Calculated properties

Compound; Symmetry; Functional; Intrinsic σ/τ along the a axis at 300 K [×10¹⁸ per Ω m s]; Intrinsic σ/τ along the a axis at 600 K [×10¹⁸ per Ω m s]; Intrinsic σ/τ along the a axis at 900 K [×10¹⁸ per Ω m s]; Undoped electrical conductivity over relaxation time along the b axis at 300 K [×10¹⁸ per Ω m s]; Undoped electrical conductivity over relaxation time along the b axis at 600 K [×10¹⁸ per Ω m s]; Undoped electrical conductivity over relaxation time along the b axis at 900 K [×10¹⁸ per Ω m s]
strontium magnesium silicide (SrMgSi); Pnma; HSE06 with spin–orbit coupling; 0.0015; 0.11; 0.64; 0.0033; 0.30; 1.7